Computed values

According to r2SCAN on r2SCAN+rVV10 geometries, a surface Zr atom (bonded to 6 O and H; 1.3 Å below the adsorbate-free surface's top heavy atom) beside reacted B2H6 (rearranged) on hydroxylated monoclinic ZrO<sub>2</sub>(-111) surface (4.5 bridging OH/nm²) (coverage 0.75 × 10¹⁴ cm⁻²) (remark: other products may be lower) has a ground-state Bader charge of Zr of 2.63 e and a Q<sub>Bader</sub> of Zr (final state, incl. core-hole charge) of 2.67 e.